DFT results

Formula & Space group & Theory & Calculated VBM–CBM gap [eV] \\
\hline
orthorhombic intermetallic Ca$_{6}$PtCd$_{3}$ & Immm & DFT-r2SCAN & 0.00 \\
Pd2Cu4Sn & P4/nmm & DFT-r2SCAN & 0.00 \\